DFT results

Crystal & Symmetry & Method & Bulk modulus [GPa] \\
\hline
Co1 Ge1 Na1 O4 & No. 10 & r2SCAN & 105 \\
B5 Ce2 Sc1 & No. 51 & PBE & 123 \\
Mo1 N2 V1 & No. 194 & r2SCAN & 365 \\
FeGeO3(OH) & P21 & r²SCAN+U & 182 \\
Be4 Sc1 Ti1 & No. 164 & r2SCAN & 105 \\
Ag2 Cd4 Pt1 Rh1 & No. 123 & r²SCAN+rVV10 & 118 \\
Na1 O2 & No. 71 & r2SCAN & 36 \\
Cu1 K1 Te2 & No. 119 & r²SCAN+rVV10 & 39 \\
Cu2 Li1 Sn1 & No. 194 & r2SCAN & 86 \\
LiTi2Si2 & P4/mbm & r2SCAN & 114 \\
RhPtSi2 & P21/m & r2SCAN & 205 \\
Cu2 Na1 P2 Sr1 & No. 194 & r2SCAN & 59 \\